dissociation of adsorbed NH$_2$N into adsorbed NHN and H on Ru(10$\bar{1}$1) | harmonic transition-state theory on r2SCAN+rVV10//rev-vdW-DF2 (remark: the same calculation in rev-vdW-DF2 missed its lab check on barriers) | log10 of the forward rate constant in s⁻¹ at 200 °C 5.5 | log10 of the forward rate constant in s⁻¹ at 300 °C 6.6 | log10 of the forward rate constant in s⁻¹ at 400 °C 7.4 | log10 of the site-normalized backward rate constant in s⁻¹ at unit coverages, 300 °C -0.5